Calculated properties

V$_2$Ni$_2$AgNaO$_8$ (P-1, no. 2)
functional: DFT-HSE06
computed lowest direct bandgap: 3.78 eV
computed band gap with SOC: 3.74 eV

HgCu$_2$SiSeS$_3$ (Cm, no. 8)
functional: DFT-r2SCAN
electronic contribution to the dielectric constant from r2SCAN: 8.92

B$_2$S$_2$O$_9$ (C2, no. 5)
functional: DFT-HSE06
computed VBM–CBM gap: 9.10 eV

Ba$_2$Sr$_3$O$_9$ (I4/mmm, no. 139), (001) surface
functional: DFT-r2SCAN
remark: perhaps lowered by a distortion
surface energy per unit area: 0.41 J m-2

Sc$_4$SeS$_2$ (R-3m, no. 166), (10-14) surface
functional: DFT-r2SCAN
surface energy per unit area: 0.95 J m-2

CuGa$_2$O$_6$P (C2/c, no. 15)
functional: DFT-HSE06
ΔH$_f$: -1.90 eV/atom

Al$_3$MoZr$_2$ (P6$_3$/mmc, no. 194), compare: mixture
functional: RPBE against the same mixture relaxed again
ΔE$_{RPBE}$ vs. competing-phase mixture: 41 meV per atom

Y$_2$SrTe$_4$ (P2/m, no. 10)
functional: r2SCAN+rVV10
cell volume per atom: 36.4 Å³ per atom

nitrosyl fluoride (P2$_1$2$_1$2$_1$, no. 19)
functional: r2SCAN+rVV10
cell volume per atom: 13.4 Å³ per atom

TlCO3 (#148)
functional: r2SCAN+rVV10
cell volume per atom: 14.4 Å³ per atom

VCu$_2$TlO$_5$ (P4mm, no. 99)
functional: r2SCAN+U+rVV10
area-normalized exfoliation energy: 22.0 meV/Å^2
exfoliation energy per unit area without the van der Waals term: 7.4 meV/Å^2

ThCoAlH2 (P63/mmc)
functional: DFT-r2SCAN
highest magnetic moment on any atom: 0.61 μ_B
saturation magnetisation μ_0M_s: 0.15 T
abs(P(E$_F$)): 11 %
magnetic energy difference ΔE = E$_{other}$ − E$_{FM}$ (lowest-energy other order): 12 meV per magnetic atom